Computed values

dissociation of adsorbed CNH into CN* and H* on Si-terminated Mo5Si3(110); optB88-vdW//rev-vdW-DF2 (remark: the same calculation in rev-vdW-DF2 missed its lab check); energy barrier for the surface reaction from the adsorbed initial state 0.76 eV
a-InZnO (In:Zn = 1:3), O atom (bonded to 2 In and 2 Zn; to 2 In and 1 Zn without the defect; 3.79 Å from the defect) at an O vacancy holding one H (charge -1; as H on metal; the missing O was bonded to 4 Zn; nearest metals Zn at 1.3 Å, Zn at 1.7 Å, Zn at 1.7 Å, Zn at 2.8 Å and In at 3.3 Å); LAK on r2SCAN geometries (remark: such values missed their lab check; a learned potential made the glass; it may ionize in a larger cell; metals trap two of the electrons, and in HSE06 such forms are almost never as stable as charge +1; includes a lasting rearrangement of the glass); ¹⁷O C_Q 3.37 MHz
amorphous SiO2 with 4.1 OH per nm², reaction OH* + BuPO3H2 → O2P(OH)Bu* + H2O (BuPO3H2 = butylphosphonic acid), 1.45 nm² cell; r2SCAN+rVV10 (remark: one patch of a glass that a learned potential made; the slab has a lower form); product-state length of the newly formed Si–O bond 1.64 angstrom
gas-phase dissociative attachment (e + NbO(NH2)3 → NH2 + NbO(NH2)2⁻); r2SCAN-D4//ωB97X-D3(BJ) (remark: not checked against measurements; a structure keeps a stray imaginary mode); thermodynamic threshold (T = 0 K) 3.44 eV